{"compound": "TiGa3 on GaN(000-1)", "method": "DFT-r2SCAN", "interfacial energy γ [J/m^2]": 0.59}
{"compound": "InAlAs2(001) with an Al overlayer", "method": "DFT-r2SCAN", "interfacial energy γ [J/m^2]": 0.89}
{"compound": "ReSi on 3C-SiC(001)", "method": "DFT-r2SCAN", "interfacial energy γ [J/m^2]": 2.35}
{"compound": "Si(110) with a Ti3Rh5 overlayer", "method": "DFT-r2SCAN", "interfacial energy γ [J/m^2]": -0.55}